Calculated properties

- H at an interstitial site in amorphous In-Ga-Zn oxide (In:Ga:Zn = 3:1:2 at. ratio), number of atoms: 168, sample index: 5: HSE06 (relaxed in HSE06) + transition-state theory with r2SCAN prefactors (remark: a learned potential made the glass; the activation energy is too high, to judge by measurements; the highest saddle's energy is only estimated) activation energy of the defect's diffusivity at charge +1, 100 to 400 °C 1.14 eV, base-10 logarithm of the diffusivity prefactor D0 in cm²/s in the +1 charge state, 100–400 °C -1.3
- missing oxygen atom in amorphous In-Ga oxide with an In-to-Ga atomic ratio of 1:2, number of atoms: 180, sample index: 3: HSE06 (relaxed in HSE06) + transition-state theory with r2SCAN prefactors (remark: a learned potential made the glass; not checked against measurements) activation energy of the defect's diffusivity at charge +2, 100 to 400 °C 0.99 eV, base-10 logarithm of the diffusivity prefactor D0 in cm²/s in the +2 charge state, 100–400 °C -1.3
- interstitial H in amorphous InGaZnO4 (cooled at 3 K/ps), 168-atom sample no. 5: r2SCAN + transition-state theory (remark: a learned potential made the glass; the activation energy is too high, to judge by measurements) activation energy of the defect's diffusivity at charge +1, 100 to 400 °C 1.02 eV, base-10 logarithm of the diffusivity prefactor D0 in cm²/s in the +1 charge state, 100–400 °C -1.7
- H at an interstitial site in amorphous In-Ga-Zn oxide (In:Ga:Zn = 4:1:1 at. ratio), number of atoms: 174, sample index: 5: HISS + transition-state theory with r2SCAN prefactors (remark: a learned potential made the glass; the activation energy is too high, to judge by measurements) activation energy of the defect's diffusivity at charge +1, 100 to 400 °C 1.33 eV, base-10 logarithm of the diffusivity prefactor D0 in cm²/s in the +1 charge state, 100–400 °C -2.8
- oxygen vacancy in amorphous In–Ga–Zn–O (In:Ga:Zn = 1:3:2), number of atoms: 168, sample index: 2: HISS + transition-state theory with r2SCAN prefactors (remark: a learned potential made the glass; not checked against measurements) activation energy of the defect's diffusivity at charge +2, 100 to 400 °C 2.23 eV, base-10 logarithm of the diffusivity prefactor D0 in cm²/s in the +2 charge state, 100–400 °C -0.8
- interstitial H in amorphous In-Ga-Zn oxide (In:Ga:Zn = 1:4:1), 174-atom sample no. 6: HSE06 + transition-state theory with r2SCAN prefactors (remark: a learned potential made the glass; the activation energy is too high, to judge by measurements) activation energy of the defect's diffusivity at charge +1, 100 to 400 °C 1.49 eV, base-10 logarithm of the diffusivity prefactor D0 in cm²/s in the +1 charge state, 100–400 °C -0.8
- oxygen vacancy in amorphous In–Ga–Zn–O (In:Ga:Zn = 10:1:1), mean across samples: HSE06 + transition-state theory with r2SCAN prefactors (remark: a learned potential made the glass; not checked against measurements) activation energy of the defect's diffusivity at charge +2, 100 to 400 °C 1.26 eV
- missing oxygen atom in amorphous In-Zn oxide with an In-to-Zn atomic ratio of 1:2, number of atoms: 156, sample index: 2: HSE06 + transition-state theory with r2SCAN prefactors (remark: a learned potential made the glass; not checked against measurements; corrected for the glass's own relaxation) activation energy of the defect's diffusivity at charge +2, 100 to 400 °C 1.14 eV, base-10 logarithm of the diffusivity prefactor D0 in cm²/s in the +2 charge state, 100–400 °C -0.5
- an O vacancy in amorphous Ga-Zn oxide (Ga:Zn = 5:1), 174-atom sample no. 1: HISS + transition-state theory with r2SCAN prefactors (remark: a learned potential made the glass; not checked against measurements; corrected for the glass's own relaxation; a lower path may be missing) activation energy of the defect's diffusivity at charge +2, 100 to 400 °C 2.16 eV, base-10 logarithm of the diffusivity prefactor D0 in cm²/s in the +2 charge state, 100–400 °C -1.8
- oxygen vacancy in amorphous In–Ga–Zn–O (In:Ga:Zn = 3:2:1), number of atoms: 174, sample index: 2: DD-PBE0 + transition-state theory with r2SCAN prefactors (remark: a learned potential made the glass; not checked against measurements; the highest saddle's energy is only estimated; corrected for the glass's own relaxation) activation energy of the defect's diffusivity at charge +2, 100 to 400 °C 1.45 eV, base-10 logarithm of the diffusivity prefactor D0 in cm²/s in the +2 charge state, 100–400 °C -0.5
- H at an interstitial site in amorphous In-Ga-Zn oxide (In:Ga:Zn = 5:1:3 at. ratio), mean across samples: HISS + transition-state theory with r2SCAN prefactors (remark: a learned potential made the glass; the activation energy is too high, to judge by measurements) activation energy of the defect's diffusivity at charge +1, 100 to 400 °C 1.51 eV
- missing oxygen atom in amorphous In-Ga oxide with an In-to-Ga atomic ratio of 1:5, number of atoms: 180, sample index: 8: HSE06 (relaxed in HSE06) + transition-state theory with r2SCAN prefactors (remark: a learned potential made the glass; not checked against measurements) activation energy of the defect's diffusivity at charge +2, 100 to 400 °C 1.49 eV, base-10 logarithm of the diffusivity prefactor D0 in cm²/s in the +2 charge state, 100–400 °C -1.4
- H at an interstitial site in amorphous In-Ga-Zn oxide (In:Ga:Zn = 2:1:3 at. ratio), number of atoms: 162, sample index: 5: HSE06 (relaxed in HSE06) + transition-state theory with r2SCAN prefactors (remark: a learned potential made the glass; the activation energy is too high, to judge by measurements) activation energy of the defect's diffusivity at charge +1, 100 to 400 °C 1.53 eV, base-10 logarithm of the diffusivity prefactor D0 in cm²/s in the +1 charge state, 100–400 °C -0.9
- oxygen vacancy in amorphous In–Ga–Zn–O (In:Ga:Zn = 2:3:1), mean across samples: r2SCAN + transition-state theory (remark: a learned potential made the glass; not checked against measurements) activation energy of the defect's diffusivity at charge +2, 100 to 400 °C 1.53 eV
- interstitial H in amorphous In2O3, 180-atom sample no. 1: r2SCAN + transition-state theory (remark: a learned potential made the glass; the activation energy is too high, to judge by measurements) activation energy of the defect's diffusivity at charge +1, 100 to 400 °C 1.11 eV, base-10 logarithm of the diffusivity prefactor D0 in cm²/s in the +1 charge state, 100–400 °C -2.2
- H at an interstitial site in amorphous In-Ga-Zn oxide (In:Ga:Zn = 1:1:4 at. ratio), number of atoms: 156, sample index: 2: HISS + transition-state theory with r2SCAN prefactors (remark: a learned potential made the glass; the activation energy is too high, to judge by measurements) activation energy of the defect's diffusivity at charge +1, 100 to 400 °C 1.43 eV, base-10 logarithm of the diffusivity prefactor D0 in cm²/s in the +1 charge state, 100–400 °C -0.9
- missing oxygen atom in amorphous In-Zn oxide with an In-to-Zn atomic ratio of 5:1, mean across samples: r2SCAN + transition-state theory (remark: a learned potential made the glass; not checked against measurements) activation energy of the defect's diffusivity at charge +2, 100 to 400 °C 1.15 eV
- missing oxygen atom in amorphous Ga-Zn oxide with an Ga-to-Zn atomic ratio of 1:1, number of atoms: 162, sample index: 2: r2SCAN + transition-state theory (remark: a learned potential made the glass; not checked against measurements; corrected for the glass's own relaxation) activation energy of the defect's diffusivity at charge +2, 100 to 400 °C 1.64 eV, base-10 logarithm of the diffusivity prefactor D0 in cm²/s in the +2 charge state, 100–400 °C -2.3
- H at an interstitial site in amorphous In-Ga-Zn oxide (In:Ga:Zn = 4:2:3 at. ratio), mean across samples: HSE06 + transition-state theory with r2SCAN prefactors (remark: a learned potential made the glass; the activation energy is too high, to judge by measurements) activation energy of the defect's diffusivity at charge +1, 100 to 400 °C 1.45 eV
- an O vacancy in amorphous In-Zn oxide (In:Zn = 1:1), 162-atom sample no. 7: HSE06 + transition-state theory with r2SCAN prefactors (remark: a learned potential made the glass; not checked against measurements; corrected for the glass's own relaxation) activation energy of the defect's diffusivity at charge +2, 100 to 400 °C 1.41 eV, base-10 logarithm of the diffusivity prefactor D0 in cm²/s in the +2 charge state, 100–400 °C -1.3
- H at an interstitial site in amorphous In-Ga-Zn oxide (In:Ga:Zn = 2:1:1 at. ratio), number of atoms: 171, sample index: 6: HSE06 + transition-state theory with r2SCAN prefactors (remark: a learned potential made the glass; the activation energy is too high, to judge by measurements) activation energy of the defect's diffusivity at charge +1, 100 to 400 °C 1.19 eV, base-10 logarithm of the diffusivity prefactor D0 in cm²/s in the +1 charge state, 100–400 °C -1.4
- oxygen vacancy in amorphous In–Ga–Zn–O (In:Ga:Zn = 2:1:2), number of atoms: 161, sample index: 5: r2SCAN + transition-state theory (remark: a learned potential made the glass; not checked against measurements; corrected for the glass's own relaxation) activation energy of the defect's diffusivity at charge +2, 100 to 400 °C 1.49 eV, base-10 logarithm of the diffusivity prefactor D0 in cm²/s in the +2 charge state, 100–400 °C -3.1
- an O vacancy in amorphous In-Ga oxide (In:Ga = 2:1), 180-atom sample no. 2: HSE06 (relaxed in HSE06) + transition-state theory with r2SCAN prefactors (remark: a learned potential made the glass; not checked against measurements; the highest saddle's energy is only estimated) activation energy of the defect's diffusivity at charge +2, 100 to 400 °C 1.31 eV, base-10 logarithm of the diffusivity prefactor D0 in cm²/s in the +2 charge state, 100–400 °C -0.6
- interstitial H in amorphous In-Ga-Zn oxide (In:Ga:Zn = 1:3:6), 154-atom sample no. 6: HSE06 + transition-state theory with r2SCAN prefactors (remark: a learned potential made the glass; the activation energy is too high, to judge by measurements) activation energy of the defect's diffusivity at charge +1, 100 to 400 °C 0.93 eV, base-10 logarithm of the diffusivity prefactor D0 in cm²/s in the +1 charge state, 100–400 °C -1.5
- amorphous gallium zinc oxide (Ga:Zn = 1:5 in atomic ratio) with interstitial hydrogen, number of atoms: 150, sample index: 7: DD-PBE0 + transition-state theory with r2SCAN prefactors (remark: a learned potential made the glass; the activation energy is too high, to judge by measurements) activation energy of the defect's diffusivity at charge +1, 100 to 400 °C 1.36 eV, base-10 logarithm of the diffusivity prefactor D0 in cm²/s in the +1 charge state, 100–400 °C -1.1
- interstitial H in amorphous In-Ga oxide (In:Ga = 3:1), mean over samples: HSE06 (relaxed in HSE06) + transition-state theory with r2SCAN prefactors (remark: a learned potential made the glass; the activation energy is too high, to judge by measurements) activation energy of the defect's diffusivity at charge +1, 100 to 400 °C 1.21 eV
- an O vacancy in amorphous In-Ga-Zn oxide (In:Ga:Zn = 3:1:1), 168-atom sample no. 8: DD-PBE0 + transition-state theory with r2SCAN prefactors (remark: a learned potential made the glass; not checked against measurements) activation energy of the defect's diffusivity at charge +2, 100 to 400 °C 1.56 eV, base-10 logarithm of the diffusivity prefactor D0 in cm²/s in the +2 charge state, 100–400 °C -2.1
- interstitial H in amorphous In-Zn oxide (In:Zn = 2:1), mean over samples: HSE06 (relaxed in HSE06) + transition-state theory with r2SCAN prefactors (remark: a learned potential made the glass; the activation energy is too high, to judge by measurements) activation energy of the defect's diffusivity at charge +1, 100 to 400 °C 1.30 eV
- oxygen vacancy in amorphous In–Ga–Zn–O (In:Ga:Zn = 5:1:6), number of atoms: 162, sample index: 2: HSE06 (relaxed in HSE06) + transition-state theory with r2SCAN prefactors (remark: a learned potential made the glass; not checked against measurements; corrected for the glass's own relaxation) activation energy of the defect's diffusivity at charge +2, 100 to 400 °C 1.53 eV, base-10 logarithm of the diffusivity prefactor D0 in cm²/s in the +2 charge state, 100–400 °C 0.0
- missing oxygen atom in amorphous Ga-Zn oxide with an Ga-to-Zn atomic ratio of 2:1, number of atoms: 168, sample index: 7: HISS + transition-state theory with r2SCAN prefactors (remark: a learned potential made the glass; not checked against measurements; the highest saddle's energy is only estimated; corrected for the glass's own relaxation) activation energy of the defect's diffusivity at charge +2, 100 to 400 °C 2.14 eV, base-10 logarithm of the diffusivity prefactor D0 in cm²/s in the +2 charge state, 100–400 °C -1.4
- amorphous indium zinc oxide (In:Zn = 1:5 in atomic ratio) with interstitial hydrogen, number of atoms: 150, sample index: 6: r2SCAN + transition-state theory (remark: a learned potential made the glass; the activation energy is too high, to judge by measurements) activation energy of the defect's diffusivity at charge +1, 100 to 400 °C 0.96 eV, base-10 logarithm of the diffusivity prefactor D0 in cm²/s in the +1 charge state, 100–400 °C -1.7
- missing oxygen atom in amorphous Ga-Zn oxide with an Ga-to-Zn atomic ratio of 1:2, number of atoms: 156, sample index: 2: HISS + transition-state theory with r2SCAN prefactors (remark: a learned potential made the glass; not checked against measurements; corrected for the glass's own relaxation) activation energy of the defect's diffusivity at charge +2, 100 to 400 °C 1.90 eV, base-10 logarithm of the diffusivity prefactor D0 in cm²/s in the +2 charge state, 100–400 °C -2.9